| Formula | Space group | Theory | Remark | ΔE (vs. P-62m phase) [meV per atom] |
|---|---|---|---|---|
| NaO | P4/mmm, No. 123 | PBEsol+D3(BJ) | doubtful: it includes the strain energy of another functional's geometry | 404.1 |